Within PBEsol on HSE06 geometries, a carbon–copper defect pair (C(O)–Cu(i)) in α-Al2O3 [R-3c, no. 167] (charge +1, spin 1, about C1 symmetry, nucleus: Cu with 1 C at 1.89 Å, 5 O at 1.98 to 2.11 Å and 2 Al at 2.21 to 2.27 Å, part of the defect, 1.89 Å from the atom with the most spin) (remark: transition-metal guests' couplings missed their lab check; much of the isotropic part may be the PAW potential's error; the orbital term is left out, and may be large) is found to have a copper-63 isotropic hyperfine parameter of 187 MHz.